Calculated properties

| Compound | Symmetry | measured | Theory | Result |
|---|---|---|---|---|
| Ga₃WTa₄C | P6₃22 | - | DFT (r2SCAN) | density 14.05 g/cm³; energy above competing phases 6 meV/atom; cohesive energy 6.62 eV/atom; states at Fermi level 0.45 per eV per atom |
| half-Heusler CoZrAs | - | - | DFT (r2SCAN) | density 7.65 g/cm³; energy above competing phases -3 meV/atom; cohesive energy 5.32 eV/atom |
| Co2BeB2 | P4/mbm | - | DFT (r2SCAN) | density 6.41 g/cm³; energy above competing phases 9 meV/atom; cohesive energy 5.38 eV/atom; states at Fermi level 0.29 per eV per atom |
| AlHf4N3 | P63/mmc | - | DFT (r2SCAN) | density 11.94 g/cm³; energy above competing phases 21 meV/atom; cohesive energy 6.97 eV/atom; states at Fermi level 0.23 per eV per atom |
| V₂Cs₅Se₆ | C2/m | - | DFT-PBEsol | density 3.87 g/cm³; energy above competing phases 25 meV/atom |
| IrS2 | P-3m1 | IrS2 (Pnma): density = 8.43 g/cm³ (298 K) | rev-vdW-DF2 | density 8.22 g/cm³; energy above competing phases 120 meV/atom; states at Fermi level 0.48 per eV per atom |
| MnTiO4 | Pmc21 | - | r2SCAN+U | density 4.29 g/cm³ |
| Co₂FeMn₂ | I4/mmm | - | DFT (r2SCAN) | density 7.82 g/cm³; energy above competing phases 19 meV/atom; cohesive energy 4.32 eV/atom; states at Fermi level 0.18 per eV per atom |
| AuBiO₂ | Pnma | - | DFT (r2SCAN) | density 10.73 g/cm³; energy above competing phases 62 meV/atom; cohesive energy 3.62 eV/atom |
| Hf₃Te₅S | P3m1 | - | DFT (r2SCAN) | density 7.22 g/cm³; energy above competing phases 18 meV/atom; cohesive energy 4.84 eV/atom; states at Fermi level 0.13 per eV per atom |
| BaCoS₂O₈ | C2/m | - | r2SCAN+U | density 3.85 g/cm³; energy above competing phases 19 meV/atom |
| FeKS₂ | Pbca | FeKS2 (C2/c): density = 2.563 g/cm³ | DFT (r2SCAN) | density 2.67 g/cm³; energy above competing phases 38 meV/atom; cohesive energy 3.86 eV/atom |